Simulation summary

Hg3BeSeTe3 [Pmm2] by DFT-PBEsol → VRH shear modulus G 17.61 GPa, Young's modulus (Voigt–Reuss–Hill average) 47.02 GPa, Poisson's ratio νH in the Hill approximation 0.335, polycrystalline P-wave velocity 3.070 km s⁻¹, transverse sound velocity vt of the polycrystalline aggregate 1.529 km s⁻¹, Debye temperature derived from elastic moduli 165.2 K
MgSr2Zn [P4/mmm] by vdW-DF2 (remark: without LO-TO splitting) → ω_max(Γ) 152 1/cm
HfZr2Ni [P4/mmm], on the lattice of HfZr2Pd by HISS (remark: without LO-TO splitting) → ω_max(Γ) 169 1/cm
NbNi2 [P6/mmm] by BEEF-vdW → average DOS within approximately ±0.2 eV of the Fermi level 1.356 states/eV per atom, average electron speed at the Fermi level 3.164 10⁵ m/s
Fr2PdH6 [Fm-3m], P = 1 GPa by optB86b-vdW → cell volume per atom 19.2 Å3/atom
AtI3 [Cmc2_1] by LDA (VWN) → theoretical smallest valence-to-conduction band gap at the same k-point 0.631 eV
Cs2TiBr5I [I4mm], biaxial ε∥ = +0.5%, (110) plane by hybrid DFT (HSE06) → theoretical smallest valence-to-conduction band gap at the same k-point 2.398 eV
Pd2AgSn2 [P3m1] by SCAN+rVV10 → average DOS within approximately ±0.2 eV of the Fermi level 0.294 states/eV per atom
La3In2 [Immm], biaxial ε∥ = -1.2%, (010) plane by DFT (r2SCAN) → average DOS within approximately ±0.2 eV of the Fermi level 0.752 states/eV per atom, ΔE vs. the undeformed cell 1.905 meV atom⁻¹, mean in-plane stress σ∥ (positive = tensile) -0.858 GPa
Cs2RbIrH6 [Fm-3m] by DFT (LDA) → cell volume per atom 16.4 Å3/atom
Y2AgF8 [C2/m] by DFT (r2SCAN) → D_calc 4.556 g/cc, mean nearest-neighbour distance 2.147 Å, a-axis length 7.183 Å, lattice parameter b 10.87 Å, unit-cell parameter c 4.166 Å, β angle of the conventional unit cell 101.2 degrees
ordered Cs0.5Rb0.5CdAs [P-3m1] by TASK → hole effective mass (harmonic mean over directions) 0.108 m_e
monocalcium aluminate [P2_1/m], uniaxial [100] strain of +2.4% by B1WC → theoretical band gap Eg 6.61 eV
Sr2TeCl2 [P-3m1] by PET-OMat-S (machine-learned potential) → second-order elastic constant C44 22.12 GPa, Poisson's ratio νH in the Hill approximation 0.303, polycrystalline P-wave velocity 3.698 km s⁻¹, transverse sound velocity vt of the polycrystalline aggregate 1.966 km s⁻¹, Debye temperature derived from elastic moduli 204.4 K
hexagonal close-packed iridium by vdW-DF-cx (remark: doubtful) → average electron speed at the Fermi level 5.338 10⁵ m/s
Ga2Al2BP5 [R3m], biaxial ε∥ = +1%, (10-10) plane by rev-vdW-DF2 → theoretical smallest valence-to-conduction band gap at the same k-point 0.805 eV
In3AlP3Bi [Cm] by DFT (r2SCAN) → cell volume per atom 26.9 Å3/atom
Ba2SeH2 [I4/mmm], biaxial ε∥ = -1%, (100) plane by hybrid DFT (HSE06) (remark: without LO-TO splitting) → ω_max(Γ) 869 1/cm
TiAu4Zn3 [P4/mmm] by r2SCAN+SOC → cell volume per atom 15.9 Å3/atom
BaIn2O2 [I4_1/amd] by DFT-PBEsol → lowest optical phonon frequency at Γ (imaginary shown as negative) -281.3 1/cm
fluorite-type PtGa2 by MS-B86bl → average DOS within approximately ±0.2 eV of the Fermi level 0.369 states/eV per atom, average electron speed at the Fermi level 10.86 10⁵ m/s, polarization-averaged intraband plasma energy 8.324 eV, ρ0λ averaged over transport directions 8.099 10⁻¹⁶ Ω m²
TaRh4Al5 [P4/mmm] by DFT-PBEsol → bulk modulus B0 199 GPa
NiCu5 [P2/m] by HISS → theoretical band gap Eg 0.00 eV
rock-salt sodium fluoride, +3% (111) biaxial strain, out-of-plane dimension fixed by DFT (r2SCAN) → ΔE vs. the undeformed cell 8.506 meV atom⁻¹, mean in-plane stress σ∥ (positive = tensile) 3.563 GPa
BeHg2Zn2Se5 [I-4m2], uniaxial [100] strain of -2.4% by rev-vdW-DF2 → theoretical smallest valence-to-conduction band gap at the same k-point 0.237 eV
copper, uniaxial [001] strain of +2% by hybrid DFT (HSE06) → average DOS within approximately ±0.2 eV of the Fermi level 0.224 states/eV per atom, average electron speed at the Fermi level 14.52 10⁵ m/s
CdB2GeO6 [R-3] by SevenNet-0 (machine-learned potential) → VRH shear modulus G 60.62 GPa, Young's modulus (Voigt–Reuss–Hill average) 158.2 GPa, second-order elastic constant C11 305.0 GPa, second-order elastic constant C12 113.9 GPa, second-order elastic constant C13 77.95 GPa, second-order elastic constant C33 151.5 GPa
ordered BeZn1.5Cd0.5SeTe2 [C2], uniaxial [100] strain of -1% by DFT (r2SCAN) → cell volume per atom 25.4 Å3/atom
TiPd3Au2 [Cmmm] by DFT-PBEsol → Debye temperature derived from elastic moduli 308.5 K
SrMgPdGe2 [I-4m2] by hybrid DFT (HSE06) → average DOS within approximately ±0.2 eV of the Fermi level 0.272 states/eV per atom, VRH shear modulus G 44.97 GPa, Young's modulus (Voigt–Reuss–Hill average) 111.2 GPa, second-order elastic constant C11 121.4 GPa, second-order elastic constant C12 33.10 GPa, second-order elastic constant C13 46.53 GPa
Ga2NSb [Pmc2_1] by DFT-PBEsol → cell volume per atom 18.5 Å3/atom
Cu2Al3 [P-3m1], shear strain of +2.4% between the [11-20] and [0001] directions by EAM (force field) (remark: without LO-TO splitting) → ω_max(Γ) 407 1/cm